Calculated properties

When a (10-10) film of ScCuSi (about 11 Å thick (on the ordered crystal's own axes), with Li for the outermost Sc) is calculated with PBE, the density of states N(E) averaged over approximately E_F ± 0.2 eV is 0.475 states/eV per atom.
When a neutral vacancy on the Ge sublattice in alpha-quartz germanium dioxide (calculated in a cell of 27 atoms) is calculated with PBEsol, the mean outward relaxation of the nearest neighbours around the defect is -0.224 Å and the maximum change in position of a host atom is 0.647 Å.
When a (111)-cut slab of rhodium (Rh) (roughly 11 Å in thickness, outermost Rh sites occupied by Pd) is calculated with WC, the calculated band gap E_g is 0.00 eV.
When a neutral Hf vacancy in HfN (space group I4/mmm) (under +0.75% of biaxial strain in the (001) plane, 32-atom cell, N-rich) is calculated with MACE-MPA-0 (machine-learned potential), the defect formation energy is -1.65 eV.